Calculated properties

one Nb atom filling a single Si vacancy 2.1 Å beneath the Sc-terminated (010) facet of ScSi, unit-cell axes c < a < b, Nb not retained on the lattice site | RPBE on rescaled rev-vdW-DF2 geometries (remark: the same calculation in rev-vdW-DF2 missed its lab check on pure metals; a host atom moved far off its site) | substitution energy (Nb taken from solid Nb, Si returned to solid Si): 2.81 eV | segregation energy (from the like site 5.4 Å deep, negative if this site is favored): -0.70 eV
α-Al<sub>2</sub>O<sub>3</sub> (1-102) surface without adsorbates, etch step *OH + *OH → *O + H2O(g) (H2O forming from OH and a neighbouring OH; once the site has reacted with 2 HBr), in-plane cell area of 1.22 nm² | transition-state theory on HSE06-D3(BJ)//r2SCAN+rVV10 (remark: not checked against measurements; the initial surface may have a lower form; the products lie above the transition state) | log10 of the rate constant of crossing the barrier in s⁻¹ (25 °C): -11.2 | log10 of the rate constant of crossing the barrier in s⁻¹ (250 °C): -0.5 | log10 of the rate constant of crossing the barrier in s⁻¹ (600 °C): 5.1
monoclinic zirconium oxide, Ni<sub>Zr</sub> center, charge +2, spin 1, about C1 symmetry, nucleus: O with 1 Ni at 1.86 Å and 2 Zr at 2.11 to 2.17 Å, 2.59 Å from the atom with the most spin | HSE06 (remark: a lower, rearranged state exists) | isotropic ¹⁷O hyperfine coupling a: -2.98 MHz | axial ¹⁷O hyperfine coupling b (A∥ = a + 2b): -3.19 MHz | quadrupole coupling eQVzz/h of ¹⁷O: -8.12 MHz | field-gradient asymmetry η: 0.13 | net spin on the atom (in its Voronoi cell): 0.029 electrons | net s spin on the atom (in its PAW sphere): 0.001 electrons
gas-phase reaction Hf(CH3)2Cp2 + SiH3OSiOSiH3 → Hf(Si(CH3)(OSiH3)2)(CH3)Cp2, second reactant: a molecular model of a twofold Si, which is a silylene; surface modeled: silica | PW6B95-D3(BJ)//ωB97X-D3(BJ) (remark: not checked against measurements) | activation enthalpy at 298 K (from separated reactants, singlet path): -29.2 kJ/mol